Compound & Space group & System & Method & Remark & Result \\
\hline
clean Mo(110) & - & reaction [O]* + Ru(tmm)(CO)3 → [O]Ru(tmm)(CO)2* + CO (Ru(tmm)(CO)3 = tricarbonyl(trimethylenemethane)ruthenium) at a full inhibitor layer of acetic acid (bound by AcOH → C2H3O* + O* + ½ H2; 3.9 per nm²), less one molecule per cell,, 1.54 nm² supercell & optB88-vdW//r²SCAN+rVV10 & not checked against measurements & reaction energy from the separated reactants to the adsorbed products -0.94 eV; reaction energy between isolated reactants and isolated products 0.58 eV \\
C$_2$H$_6$/Ir(111) adsorption system & - & - & optB88-vdW//rev-vdW-DF2 & the same calculation in rev-vdW-DF2 missed its lab check on binding energies & ΔG of adsorption at 200 °C and a pressure of 10 Pa, harmonic adsorbate model 0.64 eV; ΔG of adsorption at 300 °C and a pressure of 10 Pa, harmonic adsorbate model 0.83 eV; ΔG of adsorption at 400 °C and a pressure of 10 Pa, harmonic adsorbate model 1.02 eV \\
amorphous In$_2$O$_3$ (a-In$_2$O$_3$) & - & In atom (bonded to 6 O; 2.62 Å from the defect) at interstitial H (charge +1; as a hydroxyl; nearest metals In at 2.6 Å, In at 2.6 Å, In at 2.9 Å, In at 3.0 Å and In at 3.2 Å) & LAK on r²SCAN geometries & such values missed their lab check, which had only other elements; a learned potential made the glass & ¹¹⁵In nuclear quadrupole coupling constant (C_Q) -215 MHz \\
gas-phase adduct of AlCl3 with CH3OH preceding protonolysis to Al(CH3O)Cl2 and HCl & - & spin multiplicity 1 & ωB97X-D3(BJ) & - & d(Al–Cl) for the bond broken by the reaction 2.10 Å; Mayer bond index of the Al-Cl bond that the reaction cleaves 1.16; d(H–O) for the bond broken by the reaction 0.97 Å; Mayer bond index of the H-O bond that the reaction cleaves 0.93; separation of the aluminum and oxygen atoms between which the reaction forms a bond 1.91 Å; aluminum-oxygen bond order from Mayer analysis for the bond that the reaction forms 0.57 \\
Ge(100)-(2×1), with one OH and one H on each dimer, and every OH on the same side of the row & - & gain peak (mostly the rock of CH3 bonded to N; the higher in wavenumber of 2 such) in the infrared difference spectrum (after less before, reacting groups only, field normal to the surface, 20 cm-1 line width) of the step O-H* + Hf(NMe2)4 → O-Hf(NMe2)3* + HNMe2, 1.3 nm² cell & r²SCAN+rVV10 & not checked against measurements; this method's intensities are noisy on Si and Ge, and weak ones by twofold or more; the product may have lower forms & infrared intensity per cell of a single line as high as the gain peak 18 km/mol \\
amorphous InGaZnO_x (In/Ga/Zn molar ratio 1/2/1) & - & O atom (bonded to 1 In and 2 Zn at 1.90 to 2.05 Å), defect-free quenched configuration #1 & r²SCAN & such values missed their lab check; a learned potential made the glass & ¹⁷O quadrupole coupling C_Q (eQV_zz/h) 3.89 MHz; asymmetry parameter η of the electric field gradient tensor 0.30 \\
LiTaO3 & R3c & LiNbO3-type structure, in uniaxial strain normal to (11-20), lateral lattice held & r²SCAN & - & true tensile stress at 12% strain 12.8 GPa; true tensile stress at 15% strain 12.6 GPa; true tensile stress at 18% strain 12.0 GPa \\
pristine TiN(100) & - & reaction IiPr → C9H15N2* + H* (by C-H scission, with the H going to the surface's N; IiPr = 1,3-diisopropylimidazol-2-ylidene), cell footprint 1.16 nm², gas pressure set to 10 Pa & transition-state theory on optB88-vdW//r²SCAN+rVV10 & r2SCAN+rVV10 missed its lab check on sticking probabilities; crowded by its periodic images; with estimated vibrations & log10 of the rate constant from the adsorbed state in s⁻¹ at 250 °C 2.3 \\
clean surface of amorphous HfO$_2$ & - & reaction Hf(CF3COO)4* + 4 H* (on O) → Hf vacancy holding 4 H + Hf(CF3COO)4(g) at a top Hf atom (originally bonded to 5 O), 1.19 nm² surface cell & rev-vdW-DF2//r²SCAN+rVV10 & not checked against measurements; a state may be metastable; crowded by its periodic images; one patch of a glass that a learned potential made & E$_{des}$(etch product) 3.65 eV \\
(33-62) twin–matrix interface in TaN (structure type WC) & - & - & PBEsol + Landauer transport & the same calculation in r2SCAN missed its lab check on pure metals' clean boundaries; sensitive to the cell, as the crystal has few channels & spin-up specific resistance 81.8 fΩ m²; spin-resolved specific resistance (spin down) 85.9 fΩ m² \\
layered hexagonal (held flat) GaN with B on 8.33% of the cation sites & - & clamped to the wurtzite phase's (0001) plane at +2% biaxial strain, one quasi-random Ga44B4N48 cell & r²SCAN & not checked against measurements & film energy relative to the wurtzite-type film 409.6 meV per formula unit \\
the gas-phase reaction Si(CH3)3(N(CH3)2) + cyclo[NHSiH2NHSiH2] → Si(CH3)3(cyclo[NSiH2NHSiH2]) + HN(CH3)2 & - & second reactant: a molecular model of a silazane ring of two Si; surface modeled: silicon nitride & ωB97X-D3(BJ) & a structure keeps a stray imaginary mode & Δ$_r$S(298 K, 1 bar) 13.3 J/(mol K); zero-point energy difference (products minus reactants) 2.9 kJ mol⁻¹ \\
adsorbed TiCl on the silicon-terminated (210) surface of TiSi (indexed with b < c < a) & - & - & rev-vdW-DF2 & - & d(Ti_ads–Si_surf), shortest 2.42 Å; nearest-neighbor distance from adsorbate Ti to surface Ti 2.80 Å; d(Cl_ads–Ti_surf), shortest 2.56 Å; r(Ti–Cl) within the adsorbate 2.35 Å \\
SiO$_2$ (amorphous, dried, strained and exposed Si, free OH: 1.4/nm²) & - & C atom (bonded to 2 H, C and Si) of intact adsorbed Si(nPr)(OMe)3, θ = 0.69 nm⁻² & PBEsol ΔSCF on r²SCAN+rVV10 geometries & not checked against measurements; one small patch, and a learned potential made the glass; the surface is metastable, as it has a lower form & core-level C 1s binding-energy shift (relative to C bonded to 2 H, C and Si in gaseous Si(nPr)(OMe)3) 0.86 eV \\
reaction Co(Cp)* → Co(cyclo[CCHCHCHCH])* + H* on Co/Si-terminated CoSi(100) & - & - & rev-vdW-DF2 & this method missed its lab check & activation barrier relative to the adsorbed reactant 0.87 eV \\
cation-codoped polar orthorhombic Hf$_{0.5}$Zr$_{0.5}$O$_2$ containing Lu (6.25% of cation sites) and Ta (6.25% of cation sites) & - & zero external stress, single Hf$_{14}$Zr$_{14}$Lu$_2$Ta$_2$O$_{64}$ SQS cell, concerted ferroelectric switching by O migration across the cation layers via Pbcm & DFT-LDA & the same calculation in r2SCAN+rVV10 missed its lab check; real films switch at far lower fields & homogeneous-switching coercive field from the path's steepest slope, forward 16.9 MV/cm; intrinsic switching field from the maximum slope of the energy path, backward 17.0 MV/cm \\
amorphous indium-zinc oxide (1:3 In:Zn) & - & O vacancy (charge +1; the missing O was bonded to 1 In and 3 Zn; nearest metals Zn at 1.9 Å, Zn at 2.0 Å, Zn at 2.1 Å, In at 2.2 Å and Zn at 3.1 Å) & HSE06 on r²SCAN geometries & not checked against measurements; a learned potential made the glass; it may ionize in a larger cell; this form is never the stable one in HSE06 & standard deviation of the full EPR spectrum due to In, Ga and H hyperfine splittings 37.6 mT; residual In, Ga and H hyperfine-induced ESR width without the dominant nucleus (SD of the full spectrum about its centre) 3.8 mT; spin delocalization (participation ratio, fraction of the ~150-atom cell) 0.077 \\
N diffusion along the Σ3 (111)[1-10] symmetric tilt grain boundary in fcc Rh & - & - & GGA-PBEsol & the same calculation in r2SCAN missed its lab check & segregation energy from the energetically most favorable site in bulk rhodium (negative if exothermic) -0.01 eV \\
bare TiN(100) vs. a-SiO$_2$, σ(OH) = 4.1 nm⁻² & - & initial uptake of dicarbonyl(methylcyclopentadienyl)(nitrosyl)molybdenum after the inhibitor butanethiol (100 Pa; a full layer wherever it stays), precursor partial pressure 10 Pa & transition-state theory on r²SCAN+rVV10 (no better than guessing on published processes) & this method missed its lab check on sticking probabilities; first steps on ideal surfaces, not a film's selectivity; one patch of a glass that a learned potential made; the slab has a lower form; this approach missed its lab check on selectivity; uptake on TiN(100) may be too low & log10(rate on TiN(100) / rate on SiO$_2$) at 150 °C -39.4; log10(rate on TiN(100) / rate on SiO$_2$) at 250 °C -32.3; log10(rate on TiN(100) / rate on SiO$_2$) at 350 °C -27.5 \\
wurtzite cadmium monosulfide & P6$_3$mc & Fe atom occupying a Cd lattice site & HSE & this method missed its lab check on levels & E$_{ZPL}$ (electron capture, initial charge +1) 1.49 eV; lattice relaxation energy for electron capture by the +1 charge state 0.36 eV; mean phonon energy of the q → q − 1 electron-capture transition with q = +1 35 meV; lower-bound estimate of the Huang–Rhys parameter S for electron trapping in charge state +1 10.5; classical barrier for electron capture by multiphonon emission at a center of charge +1 0.87 eV; photoluminescence peak energy for radiative recombination of a conduction-band electron with the defect in charge state +1 1.13 eV \\
clean Co(0001) & - & surface Co atom (bonded to 9 Co, and to C of the adsorbate; 0.2 Å above the adsorbate-free surface's top heavy atom; one of 2 alike) beside intact adsorbed Mo(CO)6, θ = 1.19 nm⁻² & PBEsol ΔSCF on r²SCAN+rVV10 geometries & its lab check passed, but had no case like this; at best metastable, as a reacted form is lower; about the mean of a spin-split line & Co 2p3/2 binding energy shift relative to the substrate peak -0.12 eV \\
diffusion of the Ni vacancy along the (110) twin boundary in MnP-type NiSi & - & - & GGA-PBEsol & not checked against measurements & defect segregation energy, E$_{seg}$, from the NiSi bulk to the boundary (negative for attraction) -0.38 eV \\
an isolated pair of neutral F and Ni atoms & - & lowest electronic state found & scalar-relativistic r²SCAN & - & E$_{HOMO}$ at R = 1.5 Å -5.17 eV \\
carborundum & F-43m & stretched along [111], otherwise unconstrained & RPBE & - & true tensile stress at 15% strain 43.0 GPa; true tensile stress at 16.2% strain 42.5 GPa; true tensile stress at 17.5% strain 41.2 GPa \\
cation-deficient wurtzite Al$_{0.67}$Sc$_{0.33}$N with 2.08% of cation sites vacant to compensate Si on 6.25% of cation sites & - & zero pressure, one Al$_{28}$Sc$_{16}$Si$_3$N$_{48}$ SQS, single-domain state & GGA-PBEsol & not checked against measurements & elastic constant C$_{11}$ 287 GPa; elastic constant C$_{12}$ 141 GPa; elastic constant C$_{13}$ 122 GPa; elastic constant C$_{33}$ 181 GPa; elastic constant C$_{44}$ 88 GPa \\
cation-codoped polar orthorhombic Hf$_{0.5}$Zr$_{0.5}$O$_2$ containing Ge (3.12% of cation sites) and Ti (3.12% of cation sites) & - & σ = 0, single SQS configuration, Hf$_{15}$Zr$_{15}$GeTiO$_{64}$ & r²SCAN+rVV10 & - & density 8.078 g/cm³; effective polar optical phonon frequency 295 cm^-1 \\
amorphous gallium-zinc oxide (1:1 Ga:Zn) & - & Ga atom (bonded to 4 O; 2.76 Å from the defect) at interstitial H (charge -1; as a hydroxyl; nearest metals Ga at 2.4 Å, Zn at 2.4 Å, Ga at 2.7 Å, Ga at 2.8 Å and Ga at 2.8 Å) & r²SCAN & such values missed their lab check; a learned potential made the glass; metals trap two of the electrons, and in HSE06 such forms are almost never as stable as charge +1; includes a lasting rearrangement of the glass & ⁷¹Ga C_Q 16.4 MHz; asymmetry parameter η of the electric field gradient tensor 0.84 \\
one Li atom on unsupported 1H-MoS$_2$ monolayer at 4% biaxial tensile strain with a closest pair of S vacancies split between the two faces & - & - & r²SCAN+rVV10 & not checked against measurements & cross-layer diffusion barrier starting at the landing site 2.57 eV \\
interfacial Si dangling bond with two Si and one Ge neighbours at HfO$_2$/SiO$_2$ on Si$_{0.75}$Ge$_{0.25}$(001) coherently strained to Si & - & 0.4 Å into the Si0.75Ge0.25 from interface 1, the upper (001) face of Si0.75Ge0.25 against SiO2, total charge +1, reaction: Si-H → bare Si + H in a nearby bond & HISS & one path at one site in one model; the same calculation in HSE06 missed its lab check & energy of the transition state relative to the neutral passivated site alone and a hole at the valence edge of Si0.75Ge0.25 2.60 eV \\
wurtzite GaN co-doped with Be (16.7% of cation sites) and Zr (16.7% of cation sites) & - & σ = 0, single SQS configuration, Ga$_{32}$Be$_8$Zr$_8$N$_{48}$ & DFT-LDA & not checked against measurements & stiffened longitudinal acoustic velocity along c 7.36 km s⁻¹ \\
ZrSi$_2$(021) slab with one Sb atom substituted at the Zr site 1.1 Å below its Si-terminated surface & - & axes c < a < b, Sb relaxes off the site & BEEF-vdW on rescaled rev-vdW-DF2 geometries & the same calculation in rev-vdW-DF2 missed its lab check on pure metals & ΔE for host + SbH$_3$(g) → host with Sb in place of one Zr + 3/2 H$_2$(g) + Zr(s) 1.53 eV \\
Ga DB (As_2O back-bonded) near Al$_2$O$_3$/GaAs(001) with Ga termination & - & 0.5 Å into the GaAs from interface 2, the lower cation-terminated (001) face of GaAs against Al2O3, total charge 0, reaction: Ga• + HF → Ga-F + H & RPBE & one path at one site in one model; the released atom ends up bonded, not free; not checked against measurements & energy change from the isolated neutral dangling bond and gaseous HF to the initial state 0.64 eV; energy at the top of the minimum-energy path relative to the unreacted neutral dangling bond and isolated HF 0.73 eV; ΔE$_{rxn}$ (separated reactants → separated products) 0.87 eV \\